Computed values

tetragonal BaCu2S4 [I41/a] was studied in MACE-MPA-0 (machine-learned potential) (remark: without LO-TO splitting), where its top optical phonon equals 344 cm-1.
trigonal Ti3Mo2Cu [P-3m1] was studied in MACE-MPA-0 (machine-learned potential) (remark: without LO-TO splitting), where its top optical phonon equals 244 cm-1.
rhombohedral Mo3NbC2N2 [R-3m] was studied in PET-MAD-S 1.6 (machine-learned potential) (remark: without LO-TO splitting), where its top optical phonon equals 553 cm-1.
Within GGA-PBEsol, tetragonal FeIr4In3 [P4/mmm] (remark: without LO-TO splitting) is found to have a top optical phonon of 221 cm-1.
C5H5NO3S [P21/c] (at 6 GPa) was studied in PET-OMat-S+D3(BJ) (machine-learned potential) (remark: without LO-TO splitting), where its top optical phonon equals 3270 cm-1.
Within rVV10, triclinic C36H30N4 [P-1] (remark: without LO-TO splitting) is found to have a top optical phonon of 3131 cm-1.
rhombohedral Y3Lu3Zn2N2 [R-3m] was studied in PET-OMat-S (machine-learned potential) (remark: without LO-TO splitting), where its top optical phonon equals 416 cm-1.
rhombohedral RbBrF2 [R-3m] was studied in vdW-DF-cx (remark: without LO-TO splitting), where its top optical phonon equals 441 cm-1.
Within PET-OMAD-S (machine-learned potential), Al3N2As [I-4m2] (remark: without LO-TO splitting) is found to have a top optical phonon of 599 cm-1.
Within PET-OMat-S (machine-learned potential), orthorhombic TaVGe [Imma] (remark: without LO-TO splitting) is found to have a top optical phonon of 403 cm-1.
monoclinic C5H8N4O4 [Cc] (at 4 GPa) was studied in SevenNet-0+D3(BJ) (machine-learned potential) (remark: doubtful: it relaxed to a cell whose proportions differ from the given one's by over 8%; without LO-TO splitting), where its top optical phonon equals 3402 cm-1.
Within SevenNet-l3i5 (machine-learned potential), Fe8Co4GaGe3 [P-43m] (remark: without LO-TO splitting) is found to have a top optical phonon of 255 cm-1.
Within rVV10, monoclinic C10H16N2O3Te4 [C2/c] (remark: without LO-TO splitting) is found to have a top optical phonon of 3155 cm-1.
PbPtO4 [I41md] was studied in GGA-PBEsol (remark: without LO-TO splitting), where its top optical phonon equals 721 cm-1.
WTi5Al2 [P-4m2] was studied in PET-OMat-S (machine-learned potential) (remark: without LO-TO splitting), where its top optical phonon equals 305 cm-1.
monoclinic Ag3Cu5 [Cm] was studied in EAM (force field) (remark: without LO-TO splitting), where its top optical phonon equals 235 cm-1.
trigonal Co2AsO6 [P-31m] was studied in PET-OMat-S (machine-learned potential) (remark: without LO-TO splitting), where its top optical phonon equals 610 cm-1.
Within MACE-MPA-0 (machine-learned potential), tetragonal MgSc2HfO [P4/mmm] (remark: without LO-TO splitting) is found to have a top optical phonon of 377 cm-1.
Within EAM (force field), hexagonal Ti3Co2Au3 [P-62m] (remark: without LO-TO splitting) is found to have a top optical phonon of 283 cm-1.
tetragonal BaPb3S4 [P4/mmm] was studied in GGA-PBEsol (remark: without LO-TO splitting), where its top optical phonon equals 234 cm-1.
rhombohedral W2GaC [R-3m] was studied in GGA-PBEsol (remark: without LO-TO splitting), where its top optical phonon equals 696 cm-1.
Within MACE-MPA-0 (machine-learned potential), BaLaNaS3 [Cmcm] (remark: without LO-TO splitting) is found to have a top optical phonon of 301 cm-1.
tetragonal Fe2Ni9Cu [P4/mmm] was studied in EAM (force field) (remark: without LO-TO splitting), where its top optical phonon equals 312 cm-1.
tetragonal MgZn2S2Se [I4mm] was studied in PET-OMAD-S (machine-learned potential) (remark: without LO-TO splitting), where its top optical phonon equals 303 cm-1.
tetragonal CsRbIrCl4Br2 [I-4m2] was studied in PET-OMat-S (machine-learned potential) (remark: without LO-TO splitting), where its top optical phonon equals 310 cm-1.
Within SevenNet-0 (machine-learned potential), tetragonal Nb3MoRu2 [P4/mmm] (remark: without LO-TO splitting) is found to have a top optical phonon of 172 cm-1.
rhombohedral SrCaIrRh3 [R3m] was studied in PET-MAD-S 1.6 (machine-learned potential) (remark: without LO-TO splitting), where its top optical phonon equals 221 cm-1.
MgZn4S3Te2 [R3m] was studied in PET-OMat-S (machine-learned potential) (remark: without LO-TO splitting), where its top optical phonon equals 327 cm-1.
Within PET-OMat-S (machine-learned potential), hexagonal BaSrSi4 [P6/mmm] (remark: without LO-TO splitting) is found to have a top optical phonon of 391 cm-1.
Within EAM (force field), TiAg2Al [Fm-3m] (remark: without LO-TO splitting) is found to have a top optical phonon of 208 cm-1.
Sr2BO3Br [P321] was studied in GGA-PBEsol (remark: without LO-TO splitting), where its top optical phonon equals 1227 cm-1.
tetragonal Ta4Ti5 [I4/mmm] was studied in GGA-PBEsol (remark: without LO-TO splitting), where its top optical phonon equals 209 cm-1.